grain-boundary Zr in fcc Cu (Σ17 symmetric tilt, (410) plane, [001] axis), substituting on the most open Cu site, one solute atom per 0.79 nm² by DFT (r2SCAN) (remark: this method missed its lab check) → segregation energy ΔE_seg from a bulk Cu substitutional site (negative if bound) -1.80 eV